Computed values

| crystal | space group | case | functional | remark | result |
|---|---|---|---|---|---|
| hexagonal Ga₂S₃ | P6₁ | native Ga interstitial (Gaᵢ), in the growth that favours it most | r²SCAN with HSE06 band edges | - | formation energy for EF in the middle of the band gap 2.11 eV |
| rubidium terbium selenide (RbTbSe₂) | R3̄m | (101̄1) surface, top layer a half layer of Rb, then Se, from the bulk band edges | r²SCAN+rVV10 | 4f levels left out | electron affinity (EA) 2.2 eV |